DFT results

* Pd₆Ag₅Au (space group C2/m): DFT (r2SCAN) DOS at the Fermi level (SOC included) 0.50 per eV per atom